Computed values

PBEsol ΔSCF on r2SCAN+rVV10 geometries predicts that a surface Hf atom (bonded to 4 F and 4 O; 2.2 Å below the adsorbate-free surface's top heavy atom; one of 2 alike) beside intact adsorbed acetone on fluorinated m-HfO₂(1̄11) slab with 18.3 F atoms per nm² of surface (coverage 0.76 per nm²) (remark: its lab check passed, but had no case like this; the surface is metastable, as it has a lower form; its calibration, in a metal, may not carry over; a bond of the surface opens; less sure for a transition metal in a compound) has a core-level Hf 4f7/2 binding energy (from the vacuum level of the adsorbate-free surface, calibrated to one measured line) of 24.16 eV.